Simulation summary

P-4m2 InGaAs2(100) [zincblende (110)] on P-4m2 InGaP2(112) [zincblende (110)], fit 4 was studied in HSE06 (remark: not checked against measurements), where its valence-band edge of InGaAs2 above that of InGaP2 equals 0.53 eV and its conduction-band edge of InGaAs2 above that of InGaP2 equals -0.68 eV. the tetragonal Si3Ge(112) [diamond structure (110)]/zinc-blende BeTe(110) heterojunction was studied in r²SCAN+rVV10 with HSE06 band edges (remark: not checked against measurements), where its valence-band edge of Si3Ge above that of BeTe equals 0.57 eV and its conduction-band edge of Si3Ge above that of BeTe equals -0.99 eV. Within r²SCAN+rVV10 with HSE06 band edges, the orthorhombic CaZrO3(100)/cubic Cu3NbSe4(110) heterojunction is found to have a valence-band edge of CaZrO3 above that of Cu3NbSe4 of -2.29 eV and a conduction-band edge of CaZrO3 above that of Cu3NbSe4 of 1.19 eV. Within r²SCAN+rVV10 with HSE06 band edges, Pnma LaAsTe(100) on I-42d CuGaSe2(110) is found to have a valence-band edge of LaAsTe above that of CuGaSe2 of 0.96 eV and a conduction-band edge of LaAsTe above that of CuGaSe2 of 0.05 eV. Cm InGa3N4(010) [wurtzite (11-20)] on P63mc InN(10-10) was studied in r²SCAN+rVV10 with HSE06 band edges, where its valence-band edge of InGa3N4 above that of InN equals -0.32 eV and its conduction-band edge of InGa3N4 above that of InN equals 1.18 eV. Within r²SCAN+rVV10 with HSE06 band edges, the PbFCl-type BaHBr(001)/cubic CdTe(100) heterojunction is found to have a valence-band edge of BaHBr above that of CdTe of -1.21 eV and a conduction-band edge of BaHBr above that of CdTe of 1.57 eV. the cubic CuBr(110)/cubic AlAs(110) heterojunction was studied in r²SCAN+rVV10 (remark: not checked against measurements), where its valence-band edge of CuBr above that of AlAs equals 0.37 eV and its conduction-band edge of CuBr above that of AlAs equals -0.43 eV. Within r²SCAN+rVV10 with HSE06 band edges, the hexagonal YCuO2(11-22)/cubic BaZrO3(100) heterojunction is found to have a valence-band edge of YCuO2 above that of BaZrO3 of 0.58 eV and a conduction-band edge of YCuO2 above that of BaZrO3 of -0.17 eV.